| compound | space group | system | theory | V/N [A^3/atom] |
|---|---|---|---|---|
| In₂Cu | I4/mcm, #140 | under an applied pressure of 20 GPa | DFT-PBEsol | 16.1 |
| Pr₂CrSbAs | P6₃/mmc, #194 | - | DFT-PBE | 26.9 |
| WMoSi4 | P2 | -0.8% biaxial strain in the (001) plane | PET-OMAD-S (machine-learned potential) | 13.1 |
| Ti₃VSi₂Ge₂ | Pmmm, #47 | biaxial ε∥ = +1.6%, (001) plane | DFT (r2SCAN) | 15.1 |